Calculated properties

Formula & Space group & System & Theory & Remark & Surface energy [J/m2] \\
\hline
orthorhombic LiIn2Ga4 intermetallic & Fmmm, orthorhombic & (131) facet & r2SCAN meta-GGA & - & 0.60 \\
TmAcSc2O6 & Pmc21 & (211) surface & r2SCAN meta-GGA & - & 1.29 \\
bismuthinite (Bi2S3) & Pnma, orthorhombic & (100) facet & r²SCAN+rVV10 & - & 0.30 \\
CrNbO4 & Pbcn & (001) surface & r²SCAN+U & - & 1.20 \\
tetragonal potassium tin bromide KSn2Br5 & I4/mcm, tetragonal & (114) facet & r²SCAN+rVV10 & - & 0.21 \\
tetragonal WMo2Tc3Al intermetallic & P42/mmc, tetragonal & (001) facet & r2SCAN meta-GGA & - & 2.72 \\
orthorhombic ordered MgSe0.5S0.5 & Pna21, orthorhombic & (100) facet & r2SCAN meta-GGA & - & 0.56 \\
trigonal yttrium bismuth telluride Y4BiTe4 & P-3m1, trigonal & (0001) facet & r²SCAN+rVV10 & - & 0.13 \\
cubic ordered ZnTe0.25Se0.75 & P-43m, cubic & (331) facet & r²SCAN+rVV10 & - & 0.64 \\
monoclinic iron nickel boride Fe3Ni3B2 & P21, monoclinic & (102) facet & r2SCAN meta-GGA & - & 2.54 \\
gamma-CuI & - & (110) facet & r2SCAN meta-GGA & - & 0.14 \\
tetragonal Fe8NiPd3 intermetallic & P4/mmm, tetragonal & (100) facet & r2SCAN meta-GGA & - & 2.09 \\
cubic potassium neodymium titanium oxide KNdTi2O6 & Fm-3m, cubic & (211) facet & r²SCAN+rVV10 & perhaps lowered by a distortion & 1.27 \\
trigonal TiSi3C4 & P3m1, trigonal & (10-12) facet & r2SCAN meta-GGA & may be polar & 2.70 \\
orthorhombic MgMnB24C4 & Imm2, orthorhombic & (010) facet & r2SCAN meta-GGA & may be polar & 2.38 \\
triclinic yttrium actinium beryllium oxide YAc3Be4O10 & P1, triclinic & (1-11) facet & r2SCAN meta-GGA & - & 1.13 \\
hexagonal ordered Sr0.5Ca0.5Ga2 & P6/mmm, hexagonal & (10-13) facet & r2SCAN meta-GGA & perhaps lowered by a distortion & 0.92 \\
orthorhombic ordered Hf1.5Zr0.5NbAl & Pmmm, orthorhombic & (001) facet & r2SCAN meta-GGA & - & 2.01 \\
rhombohedral Sb3AsO6 & R-3m, rhombohedral & (10-17) facet & r²SCAN+rVV10 & - & 0.27 \\
orthorhombic Ca3AgHClF3 & Imm2, orthorhombic & (107) facet & r2SCAN meta-GGA & may be polar & 0.45 \\
trigonal tin antimonide Sn2Sb & P-3m1, trigonal & (02-21) facet & r²SCAN+rVV10 & - & 0.58 \\
tetragonal manganese copper arsenide Mn3Cu2As3 & I4/mmm, tetragonal & (101) facet & r2SCAN meta-GGA & - & 0.95 \\
tetragonal zinc beryllium selenide ZnBe4Se5 & I-4, tetragonal & (120) facet & r2SCAN meta-GGA & - & 0.52 \\
chalcopyrite ZnSnP2 & I-42d, tetragonal & (110) facet & r2SCAN meta-GGA & - & 0.83 \\